Calculated properties

[r2SCAN+rVV10] 16-formula-unit anatase TiO2 cell containing 1 Ba_Ti and 2 F_O, lowest arrangement found, stress-free, space group P-4m2 (remark: not checked against measurements): share of O in the valence band edge = 0.92, share of Ti in the conduction band edge = 0.98
[LAK on r2SCAN geometries] amorphous Ga-Zn-O with Ga:Zn = 1:5, Ga atom (neighbours O at 1.83, 1.83, 1.99 and 2.21 Å; H at 1.60 Å; nearest metal Zn at 2.91 Å; 1.6 Å from the defect) at an O vacancy holding one H (charge -1; as H on metal; the missing O was bonded to 2 Ga and 1 Zn; nearest metals Ga at 1.7 Å, Zn at 1.8 Å, Ga at 2.5 Å, Zn at 3.1 Å and Zn at 3.3 Å) (remark: such values missed their lab check; a learned potential made the glass; metals trap two of the electrons, and in HSE06 such forms are almost never as stable as charge +1): quadrupole coupling C_Q of ⁷¹Ga = 22.6 MHz, field-gradient asymmetry η = 0.22
[rev-vdW-DF2] TaH3Cp adsorbed on Si-terminated TaSi2(10-12) (remark: the surface itself rearranges): net Bader charge on the adsorbate = -0.32 e, work function change on adsorption (one adsorbate per 1.53 nm²) = -0.73 eV, highest harmonic wavenumber of the adsorbate = 3161 cm-1
[PBEsol on HSE06 geometries] sinoite (Si2N2O), O on the N site (O(N)), charge -2, spin 1/2, about C1 symmetry, nucleus: O with 2 Si at 1.61 to 1.71 Å, 3.65 Å from the atom with the most spin (remark: this charge is never the stable one): isotropic ¹⁷O hyperfine coupling a = -50.6 MHz, axial ¹⁷O hyperfine coupling b (A∥ = a + 2b) = -2.43 MHz, quadrupole coupling eQVzz/h of ¹⁷O = -5.64 MHz, net spin on the atom (in its Voronoi cell) = 0.023 electrons
[r2SCAN+rVV10] a-SiO2 (4.1 OH/nm²), band of the antisymmetric C-H stretch of CH3 bonded to N (mixed with the symmetric C-H stretch of CH3 bonded to C; 7 modes per cell) at the reacting site after the step O-H* + Hf(NEtMe)4 → O-Hf(NEtMe)3* + HNEtMe, 1.5 nm² cell (remark: such values missed their lab check in r2SCAN+rVV10; one small patch, and a learned potential made the glass; the product may have lower forms): harmonic wavenumber of the band's lowest mode = 3001 cm-1, harmonic wavenumber of the band's highest mode = 3080 cm-1
[r2SCAN] amorphous 1:1:4 indium-gallium-zinc oxide, O atom (bonded to 1 Ga and 3 Zn; 3.57 Å from the defect) at an O vacancy (charge +2; the missing O was bonded to 1 Ga and 3 Zn; nearest metals Zn at 1.8 Å, Zn at 2.3 Å, Zn at 2.3 Å, Ga at 2.3 Å and Ga at 3.2 Å) (remark: not checked against measurements; a learned potential made the glass; includes a lasting rearrangement of the glass; without the cell's charged background, about 0.2 eV higher per unit of positive charge; with the core hole its sign may differ): initial-state O 1s binding-energy shift (relative to its element's mean in the defect-free film) = 0.55 eV, initial-state O 1s binding-energy shift (relative to the same atom without the defect) = -0.10 eV
[rev-vdW-DF2] Ru–F bond scission in RuF* to give Ru* and F* on N-modified Ru(0001) (5.9 N adatoms per nm²), 1.02 nm² cell (remark: this method puts whole depositions too far uphill): reaction energy (each species adsorbed separately) = 0.74 eV
[r2SCAN+rVV10] otherwise H-covered Si(110), reaction C2H2(g) → C2H2* (addition to dangling bonds; one C atom bonds to each site) at two top atoms that surface each other across a trough (bare Si and bare Si), 1.25 nm² cell: length of the new C-Si bond in the product (shorter of two) = 1.89 Å, length of the new C-Si bond in the product (longer of two) = 1.89 Å
[PBE0-D3(BJ)//ωB97X-D3(BJ)] dissociative electron attachment to gas-phase BFCl yielding F⁻ and BCl (remark: not checked against measurements): thermochemical threshold energy at 0 K = 2.36 eV
[PBE0-D3(BJ)/SMD//B3LYP-D4] the aqueous cleavage of the Zr-N bond of Zr(OH)3-NH2 (a cluster model of the oxidised surface of a nitride of Zr) by F⁻, 3 further explicit waters, etchant at 1 mol/L, a path on which the metal first binds the new group (remark: this method missed its lab check; includes the metal's uptake of water; the metal may hold too few waters): Gibbs energy of the reactant complex relative to the separated reactants (25 °C) = -65.4 kJ/mol, Gibbs energy of the first transition state relative to the separated reactants (Zr-F forms, 25 °C) = -34.6 kJ/mol, Gibbs energy of the intermediate relative to the separated reactants (with the bond whole and a new group other than water on the metal, 25 °C) = -93.3 kJ/mol, Gibbs energy of the second transition state relative to the separated reactants (Zr-N breaks, 25 °C) = -58.1 kJ/mol, Gibbs energy of the product complex relative to the separated reactants (25 °C) = -81.5 kJ/mol
[ωB97M-V//ωB97X-D3(BJ)] gas-phase dissociation Sn(OtBu)3⁻ → Sn(OtBu)2⁻ + OtBu (remark: not checked against measurements): dissociation energy at 0 K = 3.79 eV
[LAK] C_O substitutional defect in an Mo(110)/amorphous Al2O3/Mo(110) metal-insulator-metal stack, 7.9 Å from the electrode's outer plane at interface 1, in the amorphous Al2O3, at a site bonded to 3 Al, 8.9×10¹³ per cm² (remark: one site in one model; includes another atom's leaving its site): charge state at the electrode's Fermi level = 0.00 e
[rev-vdW-DF2] SiI4 adsorbed on tetragonal MoSi2(110) with mixed Mo/Si termination: shortest bond from adsorbate I to surface Mo = 2.82 Å, shortest bond from adsorbate Si to surface Si = 2.62 Å, longest I-Si bond length within the adsorbate = 2.74 Å
[ωB97M-V/C-PCM//B3LYP-D4] the aqueous cleavage of the Ge-O bond of GeH(GeH3)2-OH (a cluster model of germanium) by F⁻, 3 further explicit waters, etchant at 1 mol/L, an alternative to the lowest path found, associative path (remark: this method missed its lab check; rough, as a constrained structure stands in for a saddle): Gibbs energy barrier at 25 °C (largest rise from the reactants or any minimum reached first) = 82.0 kJ/mol
[PBEsol] C54 TiSi2 (Fddd), Y on Ti's site (remark: not checked against measurements): lowest principal value of the elastic dipole (positive if it expands the crystal) = 11.6 eV, middle principal value of the elastic dipole (positive if it expands the crystal) = 13.9 eV, highest principal value of the elastic dipole (positive if it expands the crystal) = 17.4 eV
[r2SCAN with semicore states] amorphous Ga-Zn oxide (Ga:Zn = 1:2), O atom (bonded to 1 Ga and 3 Zn at 1.84 to 2.09 Å), defect-free, quenched sample 1 (remark: such values missed their lab check; a learned potential made the glass; the sign means little, as η is near 1): quadrupole coupling C_Q of ¹⁷O = -2.73 MHz
[r2SCAN + spin-orbit coupling] NaCl-type SnAs, r2SCAN structure: product ρλ of resistivity and mean free path (constant mean free path) = 9.64 ×10⁻¹⁶ Ω m²
[r2SCAN-D4//ωB97X-D3(BJ)] reaction (CH2SiH3)2(g) + e⁻ → SiH3CH2CH2⁺(g) + SiH3(g) + 2e⁻, parent molecule: 1,4-disilabutane (remark: not checked against measurements): thermochemical threshold energy at 0 K = 10.36 eV
[HSE06] CaF2 (Fm-3m), Ge on Ca's site: distance from the Ge atom to its nearest neighbour, F (charge +2) = 1.78 Å, displacement of the Ge atom from the lattice site (charge +2) = 0.42 Å, distance from the Ge atom to its nearest neighbour, F (charge -1) = 2.20 Å, displacement of the Ge atom from the lattice site (charge -1) = 0.78 Å, distance from the Ge atom to its nearest neighbour, F (charge -2) = 2.33 Å, displacement of the Ge atom from the lattice site (charge -2) = 0.57 Å
[PBE0-D3(BJ)//ωB97X-D3(BJ)] the gas-phase dissociative ionization e⁻ + Ta(OMe) → Ta⁺ + OCH3 + 2 e⁻ (remark: not checked against measurements; an atom's spin-orbit lowering may be too small): thermochemical threshold energy at 0 K = 11.66 eV
[transition-state theory on rev-vdW-DF2//r2SCAN+rVV10] amorphous Si3N4 with 4.3 NH2 and 4.3 NH per nm², RuO4 adsorbed on a full inhibitor layer of hexafluoroacetylacetone (enol) (bound by Hhfac + NH2* → C5HO2F6* + NH3; 1.7 per nm²), less one molecule per cell,, 1.16 nm² cell, gas at 10 Pa (remark: not checked against measurements; one patch of a glass that a learned potential made; the slab has a lower form; with estimated vibrations): log10 of the equilibrium fractional coverage by the intact molecule, ignoring reactions (250 °C) = -6.1
[HSE06 on r2SCAN geometries] low-density a-InGaZnO4 model with ρ = 4.75 g·cm⁻³, In atom (bonded to 5 O at 2.02 to 2.40 Å), defect-free, quenched sample 7 (remark: such values missed their lab check, which had only other elements; a learned potential made the glass): quadrupole coupling C_Q of ¹¹⁵In = 228 MHz
[r2SCAN+rVV10] monoclinic (P21/c) Hf0.5Zr0.5O2 with Lu on 12.5% of the cation sites and Nb on 12.5% of the cation sites, stress-free, one quasi-random Hf12Zr12Lu4Nb4O64 cell: effective coordination number of Nb = 6.4, mean bond length of Nb = 2.041 Å, effective coordination number of O = 3.4, mean bond length of O = 2.128 Å
[PBEsol] C (Fd-3m), In–vacancy pair (V(C)–In(C)), in the lowest form on its migration path (remark: the same calculation in r2SCAN missed its lab check): lowest principal value of the elastic dipole (positive if it expands the crystal) (charge +1, Fermi level at the valence band top) = 3.0 eV, middle principal value of the elastic dipole (positive if it expands the crystal) (charge +1, Fermi level at the valence band top) = 36.3 eV, highest principal value of the elastic dipole (positive if it expands the crystal) (charge +1, Fermi level at the valence band top) = 36.3 eV
[RPBE on r2SCAN+rVV10 geometries] single Ti atom on unsupported graphene with a six-carbon hole (one ring) functionalized with H, one per rim atom on all 6 rim atoms (remark: not checked against measurements): barrier to pass through the sheet from where it lands = 1.07 eV
[DLPNO-CCSD(T)/CBS//B3LYP-D4 plus ωB97M-V/SMD solvation] process HF + Si(OH)(OSiH3)3 → SiH3(OH) + SiF(OH)(OSiH3)2 in the aqueous phase, undissociated molecules at 1 mol/L in pure water, no explicit solvent (remark: checked against only a few measurements; the continuum hydrates HF too weakly): Gibbs energy of reaction at 25 °C = -26.2 kJ/mol
[PBEsol] antipolar orthorhombic (Pbca) ZrO2 with Mg on 3.12% of the cation sites and compensating vacancies on 1.56% of the O sites, clamped to the polar phase's (001) plane at +1% biaxial strain, in its own lowest orientation, one quasi-random Zr31MgO63 cell (remark: not checked against measurements): energy relative to the polar Pca21 film = -12.0 meV per formula unit
[ωB97M-V/SMD//B3LYP-D4] the aqueous cleavage of the Si-N bond of Si(NH2)-NH at a corner of the cage Si4(NH)6, whose other corners bear H (a cluster model of silicon nitride) by water (helped by H3PO4), 3 further explicit waters, etchant at 1 mol/L, associative path (remark: this method missed its lab check): electronic energy of the reactant complex relative to the separated reactants = -70.3 kJ/mol, electronic energy of the first transition state relative to the separated reactants (Si-O forms) = -63.0 kJ/mol, electronic energy of the intermediate relative to the separated reactants (adduct) = -84.6 kJ/mol, electronic energy of the second transition state relative to the separated reactants (Si-N breaks and H transfer) = -71.9 kJ/mol, electronic energy of the product complex relative to the separated reactants = -171.3 kJ/mol
[PBEsol on r2SCAN+rVV10 geometries] freestanding (111)-oriented Hf0.5Zr0.5O2 thin film 5 cation layers thick, cut from the ferroelectric orthorhombic Pca2_1 phase, polar axis c, Hf and Zr in alternate planes, at -3% biaxial strain, with 1 × (OH⁻ added on the positive face and H⁺ added on the negative face) per 43 Å² cell (remark: not checked against measurements): surface energy (mean of both faces, relative to the equally strained crystal and free H2O at 0 K) = 0.8 J/m2, energy relative to the bulk monoclinic (P21/c) phase without strain and free H2O at 0 K = 332.4 meV per cation, energy of the equally strained crystal that it was cut from relative to the bulk monoclinic (P21/c) phase without strain = 126.6 meV per cation
[binary-encounter-Bethe (BEB) theory on Hartree-Fock orbitals with an ωB97M-V threshold] gaseous Ru(EtCp)Et(CO), name: carbonyl(ethyl)(ethylcyclopentadienyl)ruthenium (remark: not checked against measurements; Hartree-Fock's electronic state may differ from DFT's): electron-impact ionization rate coefficient (Maxwellian electrons, kT = 2 eV) = 1.1e-15 m³/s, electron-impact ionization rate coefficient (Maxwellian electrons, kT = 3 eV) = 7.2e-15 m³/s, electron-impact ionization rate coefficient (Maxwellian electrons, kT = 5 eV) = 4e-14 m³/s, electron-impact ionization rate coefficient (Maxwellian electrons, kT = 10 eV) = 2e-13 m³/s
[HSE06-D3(BJ)//r2SCAN+rVV10] β-ZrF4(100) with one added ZrF4 unit, reaction Zr* + 4 F* + 4 Hhfac(g) → Zr(hfac)4(g) + 4 HF(g) at the added Zr atom (originally bonded to 6 F), 1.54 nm² cell (remark: r2SCAN+rVV10 missed its lab check on which materials etch): overall reaction energy per atom removed = 1.23 eV
[HSE06 ΔSCF on r2SCAN geometries] amorphous In-Zn-O with In:Zn = 1:5, Zn atom (with a share of the trapped electrons; neighbours O at 1.96 and 1.96 Å; nearest metal Zn at 2.47 Å; 1.36 Å from the defect) at an O vacancy (charge 0; the missing O was bonded to 4 Zn; nearest metals Zn at 1.4 Å, Zn at 1.7 Å, Zn at 2.1 Å, Zn at 2.5 Å and Zn at 3.6 Å) (remark: not checked against measurements; a learned potential made the glass): core-level Zn 2p binding-energy shift (relative to its element's mean in the defect-free film) = 0.73 eV